Calculated properties

HSE06 predicts that S on O's site next to interstitial Cu in monoclinic HfO2 in P21/c (charge +2, spin 1/2, on the O site with 3 Hf at a mean 2.08 Å, about C1 symmetry, nucleus: Cu with 3 O at 1.91 to 1.95 Å, 1 S at 2.25 Å and 2 Hf at 2.60 to 2.61 Å, part of the defect and with the most spin) (remark: transition-metal guests' couplings missed their lab check; the orbital term is left out, and may be large) has an axial ⁶³Cu hyperfine coupling b (A∥ = a + 2b) of -230 MHz.

RPBE//r²SCAN+rVV10 predicts that the reaction Co* + 2 Cl* + 2 NH3(g) → CoCl2(NH3)2(g) at the added Co atom (originally bonded to 4 Cl) on CoCl2(10-14) plus one CoCl2 unit (1.49 nm² slab cell) (remark: not checked against measurements; another spin state is close in energy; its electronic state is in doubt) has an overall reaction energy per atom removed of -1.27 eV.

rev-vdW-DF2 gives SiH3Br* dissociation into SiH2Br* + H* on ScSi(010) (Sc/Si termination, c < a < b setting) (remark: this method missed its lab check; it probably has a faster way to split; no saddle was found on the path) an energy of the proposed path's top above the adsorbed reactant of 0.00 eV and an energy of the proposed path's top relative to the gas-phase reactant of -1.71 eV.

PBE0-D3(BJ)/SMD//B3LYP-D4 gives the transformation of HF plus GeF2(OH)(SiH3) into GeF3(OH) plus SiH4 under aqueous conditions (1 M undissociated species in pure water, implicit solvent only) (remark: checked against only a few measurements; the continuum hydrates HF too weakly) a Gibbs energy of reaction at 25 °C of -1.9 kJ/mol.

rev-vdW-DF2 gives the band of the rock of CH2 bonded to two C (mixed with the rock of CH3 bonded to C; the higher in wavenumber of 2 such; one mode per cell) at the reacting site after the step Ru(EtCp)2 → C14H17Ru* + H* (Ru(EtCp)2 dissociates at a C-H bond of an ethyl's CH3) on bare Ir(111) surface (1.0 nm² per periodic cell) (remark: not checked against measurements; the product may have lower forms) an infrared intensity (per cell, field normal to the surface) of 0.0 km/mol.

r²SCAN on HSE06 geometries predicts that the phosphorus-nitrogen pair (P_Si–N_O) in zircon-type ZrSiO4 (charge +1, spin 1/2, about Cs symmetry, nucleus: O with 1 P at 1.54 Å and 2 Zr at 2.20 to 2.42 Å, 2.43 Å from the atom with the most spin) has a quadrupole coupling eQVzz/h of ¹⁷O of -5.07 MHz and a net spin on the atom (in its Voronoi cell) of 0.022 electrons.

r2SCAN gives diamond (Fd-3m structure) in which silicon substitutes for 1.56% of the carbon atoms (2.8×10²¹ impurities per cubic centimeter) (periodic dopants in the neutral charge state, lattice vectors of the r2SCAN-relaxed undoped host) a mean linear lattice strain if the cell were freed of 0.842 % and a linear lattice strain per dopant density of 3.04 Å³.

optB88-vdW//rev-vdW-DF2 predicts that H(ads) on Mo(321) with an existing CH3 coverage of 7.2 nm⁻² (slab cell with a surface area of 1.11 nm²) (remark: the same calculation in rev-vdW-DF2 missed its lab check on clean surfaces; the search may have missed a lower arrangement of the layer) has a formation energy (against H2(g)) of -0.70 eV and a change in adsorption energy from the clean surface (positive if weaker) of 0.05 eV.

ωB97M-V//r²SCAN+rVV10 predicts that the ligand transfer F* + Hacac → acac* + HF, which hands acac to a top Sc atom (originally bonded to 6 F) on ScF3(100) surface at a six-coordinate site (1.62 nm² slab cell) (remark: not checked against measurements) has an energy of the most strongly bound state found (relative to the separated reactants) of -2.26 eV and a reaction energy (from the most strongly bound state found to the separated products) of 1.28 eV.

r2SCAN gives an H atom (neighbours Ga at 1.67 Å (which has 4 O), Ga at 1.85 Å (4 O); nearest O at 2.60 and 2.62 Å; H at 2.13 Å) at an O vacancy holding two H (charge 0; as two H on metals; the missing O was bonded to 3 Ga; nearest metals Ga at 1.9 Å, Ga at 1.9 Å, Ga at 2.1 Å, Ga at 3.1 Å and Ga at 3.6 Å) in amorphous InGaO_x (In/Ga = 1/5) (remark: such values missed their lab check, which had only other elements; a learned potential made the glass) a quadrupole coupling C_Q of ²H of 0.066 MHz and a field-gradient asymmetry η of 0.27.

binary-encounter-Bethe (BEB) theory on G0W0 levels//ωB97X-D3(BJ) predicts that gaseous Hf(NMe2)3(OiPr) (name: tris(dimethylamido)(isopropoxo)hafnium) (remark: not checked against measurements) has a peak total electron-impact ionization cross section of 42.4 Å² and an electron energy at the peak of the ionization cross section of 74 eV.

rev-vdW-DF2//r²SCAN+rVV10 predicts that the reaction Hf* + 4 F* + Htfac(g) → Hf vacancy + HfF3(tfac)(g) + HF(g) (tfac = trifluoroacetylacetonate) at a top Hf atom (originally bonded to 6 F; already out on the surface, 6.3 Å from its lattice site) on F-terminated m-HfO2(-111) (18.3 F nm⁻²) (for a reconstructed variant of the surface, lateral cell area 1.31 nm²) (remark: r2SCAN+rVV10 missed its lab check on which materials etch; the surface has many rebuilt forms, and lower ones may exist; the surface is metastable, as it has a lower form) has an overall reaction energy per atom removed of 1.96 eV.

RPBE//rev-vdW-DF2 predicts that adsorbed CH3C(CH)C(CH)CH3 on Al/Ru-terminated RuAl(110) (remark: the same calculation in rev-vdW-DF2 missed its lab check) has a formation energy (against CH4(g) and H2(g)) of 6.60 eV.

r2SCAN gives an H on metal at an O vacancy holding two H (charge 0) in amorphous In-Ga-Zn-O (In:Ga:Zn = 2:1:1) (remark: such values missed their lab check, which had only other elements; a learned potential made the glass; some sites include a lasting rearrangement of the glass) a size of the quadrupole coupling C_Q of ²H (mean over 16 sites) of 0.059 MHz, a size of the quadrupole coupling C_Q of ²H (lowest of 16 sites) of 0.026 MHz, a size of the quadrupole coupling C_Q of ²H (highest of 16 sites) of 0.089 MHz, a scatter (1σ) of the size of the quadrupole coupling C_Q of ²H (over 16 sites) of 0.021 MHz, a size of the quadrupole coupling C_Q of ²H (mean over the 4 sites where it's bonded to 2 In) of 0.060 MHz and a size of the quadrupole coupling C_Q of ²H (mean over the 3 sites where it's bonded to 2 In and 1 Zn) of 0.042 MHz.

ωB97M-V//r²SCAN+rVV10 predicts that the etch step *Ti + *OH + HF(g) + NH3(g) → *Ti-F + H2O(g) + NH3(g) (HF turning OH into H2O, with NH3 as the proton's relay, with its F going to Ti) on hydroxylated tetragonal SrTiO3 (001), SrO termination, with bridging OH (shared by two Sr) at 3.3 per nm² and lattice OH at 3.3 per nm² (1.21 nm² slab cell) (remark: not checked against measurements; a higher saddle may lie on the way; the saddle covers only a later part of the step; the surface is metastable, as it has a lower form) has an activation barrier (from the start of the path) of 1.18 eV and a transition-state energy (relative to the separated reactants) of -1.11 eV.

binary-encounter-Bethe (BEB) theory on G0W0 levels//ωB97X-D3(BJ) gives gaseous SiH2(OEt) (name: ethoxodihydridosilicon) (remark: not checked against measurements) a total electron-impact ionization cross section at 10 eV of 0.236 Å², a total electron-impact ionization cross section at 12 eV of 0.545 Å², a total electron-impact ionization cross section at 15 eV of 1.65 Å², a total electron-impact ionization cross section at 20 eV of 4.23 Å², a total electron-impact ionization cross section at 30 eV of 8.00 Å² and a total electron-impact ionization cross section at 50 eV of 11.0 Å².

PBEsol predicts that rutile TiO2 with 2 Ti replaced by Ga and 1 oxygen vacancy in a supercell of 8 formula units ((101) film strained to lattice-match MoO2, minimum-energy configuration among those sampled, P1 space group, ideal rutile coordinate system) (remark: not checked against measurements; for one orientation of the dopants; the film keeps a shear from its dopants' order; undoped rutile TiO2 comes out much too soft; includes local shifts around the defects) has an ionic polarization from formal charges of 14.0 μC/cm².

RPBE//rev-vdW-DF2 predicts that the surface step SiBrCH3* → CH3* + SiBr* on silicon/titanium-terminated C54-TiSi2(131), cell axes a < b < c (remark: the saddle has no imaginary mode on a rigid slab; the barrier may be too low, as DFT didn't follow the whole path) has an activation barrier from the adsorbed reactant of 1.20 eV.

rev-vdW-DF2 predicts that an ordered monolayer of the phosphonic acid C18H39O3P (R-PO(OH)2 → RPO3* + H2, R = octadecyl) on pristine Co(0001) (3.17 molecules per square nanometre, with 1 in the computational cell) (remark: this kind of calculation missed its lab check; such changes were mostly too negative) has a change in work function on coating of -1.44 eV.

HISS predicts that bismuth incorporated on the silicon sublattice in sinoite (Si2N2O) (overall spin moment 1 μB when the defect charge is -2, 0 μB when it is -3, metastable arrangement when it is -2) (remark: it has rearranged away from the named sites; one charge is never the lowest (negative U); the same atoms are lower as another defect) has a mass-weighted displacement ΔQ between the charge states (-2/-3) of 17.16 amu^½ Å and a largest displacement of an atom between the charge states (-2/-3) of 1.07 Å.

ωB97M-V//ωB97X-D3(BJ) predicts that the gas-phase dissociation SiMe3(hfac)⁻ → SiMe3 + hfac⁻ (hfac: hexafluoroacetylacetonato) (remark: not checked against measurements) has a dissociation energy at 0 K of 2.29 eV.

HSE06 on r²SCAN+rVV10 geometries gives the polar Pca2₁ phase of HfO2 with 12.5 cat.% Ce ((111)-oriented film at +2% epitaxial strain, biaxial, one Hf28Ce4O64 special quasirandom structure, uniform switching through the Pbcm phase, oxygen ions passing through the cation planes) a computed band gap (at the transition state) of 3.65 eV.

harmonic transition-state theory on RPBE//rev-vdW-DF2 gives C2H2* → 2 CH* on Rh(100) a log10 of the forward rate constant in s⁻¹ (200 °C) of 0.3, a log10 of the forward rate constant in s⁻¹ (300 °C) of 2.5, a log10 of the forward rate constant in s⁻¹ (400 °C) of 4.1, a log10 of the backward rate constant in s⁻¹ (300 °C, per site at unit coverages) of -2.5 and a log10 of the reaction probability per collision from the gas (300 °C) of 0.0.

optB88-vdW//rev-vdW-DF2 gives Mo(NH2)I4* → Mo(NH2)I3* + I* on the Mo/N-terminated β-Mo2N(001) surface (remark: this method puts whole depositions too far uphill; close to its periodic image, so may depend on the cell's size; the program warned about an electronic state) a reaction energy (each species adsorbed separately) of -1.20 eV.

HSE06 gives a vacancy of Zn in zinc-blende ZnS in F-43m (net spin 0 μB at charge 0 and 1 μB at charge -1) (remark: one charge is never the lowest (negative U); one vibration describes it poorly; such barriers missed their lab check, and real ones can be far lower) a classical capture barrier from the configuration-coordinate curves (electron capture at charge 0) of 0.00 eV.

LAK on r²SCAN geometries predicts that an O atom (bonded to 1 In and 2 Ga; 2.88 Å from the defect) at an O vacancy holding one H (charge -1; as H on metal; the missing O was bonded to 1 In, 1 Ga and 2 Zn; nearest metals Ga at 2.0 Å, Zn at 2.1 Å, Zn at 2.1 Å, In at 2.5 Å and Ga at 3.3 Å) in amorphous In-Ga-Zn-O (In:Ga:Zn = 3:1:2) (remark: such values missed their lab check; a learned potential made the glass; it may ionize in a larger cell; metals trap two of the electrons, and in HSE06 such forms are almost never as stable as charge +1) has a quadrupole coupling C_Q of ¹⁷O of 5.69 MHz.

HSE06 (partly with r²SCAN force constants) + T-matrix gives interstitial Al in C in Fd-3m (charge +2, 1 unpaired electron) (remark: not checked against measurements; leaves out scattering by the defect's spin or reorientation; from a small supercell, whose images affect the defect strongly) a lowest resonant phonon-scattering frequency (sharp or broad, from the scattering phase shifts) of 10 THz.

binary-encounter-Bethe (BEB) theory on Hartree-Fock orbitals with an ωB97M-V threshold predicts that gaseous Ni(PMe3) (name: (trimethylphosphine)nickel) (remark: not checked against measurements; its ionization threshold is unsure; a ground state's spin is unsure) has a total electron-impact ionization cross section at 50 eV of 16.0 Å², a total electron-impact ionization cross section at 70 eV of 17.1 Å², a total electron-impact ionization cross section at 100 eV of 17.0 Å², a total electron-impact ionization cross section at 200 eV of 14.2 Å², a total electron-impact ionization cross section at 500 eV of 8.94 Å² and a total electron-impact ionization cross section at 1000 eV of 5.61 Å².

LDA gives a bilayer of SnSSe (S-Sn-Se from the bottom) on SnSSe (Se-Sn-S from the bottom) sliding from AcB CaB to AcB AbC stacking (stacking order: bottom → top, anions: uppercase) (remark: not checked against measurements) an energy of a shear domain wall (Frenkel-Kontorova model) of 0.890 eV/nm, an energy of a tensile domain wall (Frenkel-Kontorova model) of 1.451 eV/nm and a width of a tensile domain wall (Frenkel-Kontorova model) of 4.76 nm.

HSE06 gives silver incorporated on the silicon sublattice in 3C-SiC in No. 216 (total magnetic moment 3 μB for q = 0 and 2 μB for q = -1) (remark: the spin is unsure; such energies were too low in their lab check) a vertical emission energy if radiative (electron capture at charge 0) of 0.38 eV, a vertical photoionization energy (electron release from charge -1) of 0.88 eV, a vertical emission energy if radiative (hole capture at charge -1) of 1.34 eV and a vertical photoionization energy (hole release from charge 0) of 1.85 eV.

HSE06 predicts that interstitial-type O defect near the interface of an orthorhombic Hf0.5Zr0.5O2(100) layer on non-crystalline SiO2 (amorphous SiO2 layer, 1.0 Å away from interface 2, bonded to 1 oxygen when the charge is +2, and to 1 hafnium and 1 silicon when it is -2) (remark: one site in one model; a metastable level; includes a wider rearrangement of the stack; this method missed its lab check) has a transition level above valence band of orthorhombic Hf0.5Zr0.5O2 (+1/0) of 2.83 eV, a transition level below conduction band of orthorhombic Hf0.5Zr0.5O2 (+1/0) of 2.74 eV, a transition level above valence band of amorphous SiO2 (+1/0) of 3.30 eV and a transition level below conduction band of amorphous SiO2 (+1/0) of 4.17 eV.

r2SCAN predicts that bcc W Σ5 (210)[001] symmetrical tilt grain boundary with Ru impurity (ground-state solute position, one solute per 0.90 nm² of boundary) has a shortest Ru-W distance from the solute of 2.51 Å, a Bader charge of the Ru solute of -0.88 e and a Voronoi volume of the Ru solute of 15.3 Å³.